| Compound | Case | Theory | Distance from the Ge atom to its nearest neighbour, Sb (charge -2) [Å] | Displacement of the Ge atom from the lattice site (charge -2) [Å] |
|---|---|---|---|---|
| orthorhombic Sb₂Se₃ | Ge_Se, at the 4c position, 3 × Sb at ⟨d⟩ = 2.87 Å | DD-RSH-CAM | 2.72 | 0.24 |